Computed values

Au6Ca5Mg (Immm) by r²SCAN => theoretical band gap in the presence of spin-orbit coupling 0.00 eV
SrNi(CO3)2 (R-3) by r2SCAN+U => average spin moment ms per Ni site including the moments it induces 2 μB
Ac2NpS6Tl2 (C2/m) by r2SCAN+rVV10 => hull distance 122 meV atom⁻¹, cohesive energy Ec 4.97 eV atom⁻¹, calculated density 6.19 g cm⁻³, formation energy with SOC -1.683 eV atom⁻¹
Ag2I4Ni (Fmm2) by r2SCAN+U+rVV10 => mean atomic volume 34 A^3/atom
Pt9RhSc2 (P4/mmm) by r²SCAN => mean net atomic charge of Sc from Bader analysis 1.72 e, mean net atomic charge of Rh from Bader analysis 0.31 e, mean net atomic charge of Pt from Bader analysis -0.42 e
Nb2AuGa (P4/mmm) by r²SCAN => small-sphere absorption in water over the 400–700 nm range 15 μm²/μm³, small-sphere absorption in water over the 700–1350 nm range 5.0 μm²/μm³
As3Ba2 (P2_1/c) by r2SCAN+rVV10 => electron band mass 0.85 m_e
ScHfAu6 (Pmm2) by r²SCAN => imaginary dielectric function ε2 (interband only) at 3 eV 10, imaginary dielectric function ε2 (interband only) at 5 eV 11
Rh3Sc2Sn (P-3m1) by r²SCAN => CIELAB lightness 71, redness (a*) 1, b* 10, chroma C* 10
NaCuAlF6 (P-31c) by r2SCAN shifted to the HSE06 gap => zero-frequency electronic refractive index 1.38, electronic part of the relative permittivity (εel) 1.91, refractive index at 589 nm 1.39, long-wavelength birefringence 0.047, Δn at 589 nm 0.050, Abbe no. 94
AuHo (Cmcm) by r²SCAN => modulus of rigidity 17.4 GPa, elastic modulus 49.1 GPa, Poisson's ratio σ 0.41, calculated density 13 g cm⁻³, bulk modulus (K) 93.1 GPa, universal elastic anisotropy index 19
Sb3TeSe3 (I-43m) by HSE06 => theoretical band gap in the presence of spin-orbit coupling 0.00 eV
ordered Ba0.75Sr0.25 (P4/mmm) by r²SCAN => CIELAB lightness 77, redness (a*) 1, b* 5, chroma C* 5
Cs2KO5Pu (Immm) by r2SCAN+U => magnitude of the spin contribution to the plutonium magnetic moment in the presence of SOC 1.08 μB
As4Sc2YZr (P2/m) by r²SCAN => CIELAB lightness 70, redness (a*) -2, b* -1, chroma C* 3
C6H11BrO2 (P2_1/c) by r2SCAN+rVV10 => ΔEf -0.4 eV atom⁻¹